At the r²SCAN with spin–orbit coupling level, holes in monoclinic RhV3O9 (C2/c) (remark: The undoped crystal's own electrons and holes change the coefficient by 10 μV/K or more up to 10¹⁹ per cm³ at 900 K, and the second set's often at heavier doping and lower temperature too. Those values, of which some even have their sign reversed, hang on the gap, and on giving electrons and holes the same relaxation time. r2SCAN usually makes a gap too narrow. HSE06 gives these bands a gap of 2.19 eV) shows a Seebeck coefficient at 900 K (doping 1e+18 per cm³) of -227 μV/K, a Seebeck coefficient at 900 K (doping 1e+19 per cm³) of 450 μV/K, a Seebeck coefficient at 900 K (doping 1e+20 per cm³) of 373 μV/K and a Seebeck coefficient at 900 K (doping 1e+21 per cm³) of 172 μV/K.
At the r2SCAN meta-GGA level, monoclinic Li2WO3(TeO3) (P2_1/c) shows a rms displacement along one axis at 298 K (Li) of 0.127 Å, a rms displacement along one axis at 298 K (W) of 0.078 Å, a rms displacement along one axis at 298 K (Te) of 0.080 Å and a rms displacement along one axis at 298 K (O) of 0.103 Å.